Calculated properties

DFT (r2SCAN) gives Ti$_6$ZnSe$_2$ [P$\bar{6}$2m] an electron occupation of the 3d subshell per titanium atom of 3.1, a titanium 3d band centre (filled states only, Fermi level at zero) of -1.62 eV, an electron occupation of the 3d subshell per zinc atom of 9.9, a zinc 3d band centre (filled states only, Fermi level at zero) of -7.60 eV, an electron occupation of the 4p subshell per selenium atom of 4.5 and a selenium 4p band centre (filled states only, Fermi level at zero) of -5.98 eV.
r2SCAN+rVV10 predicts that C$_{17}$H$_{12}$ClN$_3$O$_5$ [P$\bar{1}$] has an electron occupation of the 2p subshell per carbon atom of 2.6, a centroid of the occupied C 2p PDOS (E$_{VBM}$ = 0) of -5.11 eV, an electron occupation of the 1s subshell per hydrogen atom of 0.6, a centroid of the occupied H 1s PDOS (E$_{VBM}$ = 0) of -5.86 eV, an electron occupation of the 2p subshell per oxygen atom of 4.4 and a centroid of the occupied O 2p PDOS (E$_{VBM}$ = 0) of -4.16 eV.
DFT (r2SCAN) predicts that YMnInS$_3$ [Cmcm] has an electron occupation of the 4d subshell per yttrium atom of 1.8, an electron occupation of the 3d subshell per manganese atom of 5.3, a centroid of the occupied Mn 3d PDOS (E$_{VBM}$ = 0) of -2.75 eV, an electron occupation of the 5s subshell per indium atom of 1.9, a centroid of the occupied In 5s PDOS (E$_{VBM}$ = 0) of -2.92 eV and an electron occupation of the 5p subshell per indium atom of 0.9.
DFT (r2SCAN) gives Ti$_4$Sb [Imma] an electron occupation of the 3d subshell per titanium atom of 3.0, a titanium 3d band centre (filled states only, Fermi level at zero) of -1.30 eV, an electron occupation of the 5s subshell per antimony atom of 1.5, an antimony 5s band centre (filled states only, Fermi level at zero) of -10.69 eV, an electron occupation of the 5p subshell per antimony atom of 3.8 and an antimony 5p band centre (filled states only, Fermi level at zero) of -4.22 eV.
DFT (r2SCAN) predicts that Ti$_4$IrSb$_2$ [I4/mcm] has an electron occupation of the 5p subshell per antimony atom of 3.8 and an antimony 5p band centre (filled states only, Fermi level at zero) of -3.18 eV.
r2SCAN+rVV10 predicts that CsRbBr$_2$ [P4/mmm] has an electron occupation of the 5p subshell per cesium atom of 6.0, a centroid of the occupied Cs 5p PDOS (E$_{VBM}$ = 0) of -6.10 eV, an electron occupation of the 4p subshell per rubidium atom of 6.0, a centroid of the occupied Rb 4p PDOS (E$_{VBM}$ = 0) of -9.01 eV, an electron occupation of the 4p subshell per bromine atom of 5.8 and a centroid of the occupied Br 4p PDOS (E$_{VBM}$ = 0) of -0.37 eV.
DFT (r2SCAN) gives Ra2ScO3F [I4mm] an electron occupation of the 3d subshell per scandium atom of 1.3, a centroid of the occupied Sc 3d PDOS (E$_{VBM}$ = 0) of -1.77 eV, an electron occupation of the 2p subshell per oxygen atom of 5.2, a centroid of the occupied O 2p PDOS (E$_{VBM}$ = 0) of -1.19 eV, an electron occupation of the 2p subshell per fluorine atom of 5.8 and a centroid of the occupied F 2p PDOS (E$_{VBM}$ = 0) of -4.18 eV.
DFT (r2SCAN) gives NiMnS3 [R-3] an electron occupation of the 3d subshell per nickel atom of 8.5, a nickel 3d band centre (filled states only, Fermi level at zero) of -2.78 eV, an electron occupation of the 3d subshell per manganese atom of 5.3, a manganese 3d band centre (filled states only, Fermi level at zero) of -3.57 eV, an electron occupation of the 3p subshell per sulfur atom of 4.7 and a sulfur 3p band centre (filled states only, Fermi level at zero) of -3.76 eV.
r2SCAN+rVV10 gives Ba$_2$MnSnTe$_5$ [Cmc2$_1$] an electron occupation of the 5p subshell per tin atom of 2.3, an electron occupation of the 5s subshell per tellurium atom of 1.8, a tellurium 5s band centre (filled states only, Fermi level at zero) of -10.56 eV, an electron occupation of the 5p subshell per tellurium atom of 4.9 and a tellurium 5p band centre (filled states only, Fermi level at zero) of -1.99 eV.
DFT (r2SCAN) gives Pd$_6$Cu$_5$Ag [Cmmm] an electron occupation of the 4d subshell per palladium atom of 9.5, a palladium 4d band centre (filled states only, Fermi level at zero) of -2.45 eV, an electron occupation of the 3d subshell per copper atom of 9.8, a copper 3d band centre (filled states only, Fermi level at zero) of -2.11 eV, an electron occupation of the 4d subshell per silver atom of 9.8 and a silver 4d band centre (filled states only, Fermi level at zero) of -4.48 eV.
DFT (r2SCAN) gives SrCoRhAs$_2$ [I$\bar{4}$m2] an electron occupation of the 3d subshell per cobalt atom of 7.9, a cobalt 3d band centre (filled states only, Fermi level at zero) of -2.26 eV, an electron occupation of the 4d subshell per rhodium atom of 8.4, a rhodium 4d band centre (filled states only, Fermi level at zero) of -3.17 eV, an electron occupation of the 4s subshell per arsenic atom of 1.7 and an arsenic 4s band centre (filled states only, Fermi level at zero) of -11.88 eV.
DFT (r2SCAN) gives Sr$_2$Pt$_3$AgAs$_4$ [P$\bar{4}$m2] an electron occupation of the 5d subshell per platinum atom of 9.0, a platinum 5d band centre (filled states only, Fermi level at zero) of -3.55 eV, an electron occupation of the 4d subshell per silver atom of 9.8, a silver 4d band centre (filled states only, Fermi level at zero) of -4.99 eV, an electron occupation of the 4s subshell per arsenic atom of 1.8 and an arsenic 4s band centre (filled states only, Fermi level at zero) of -11.34 eV.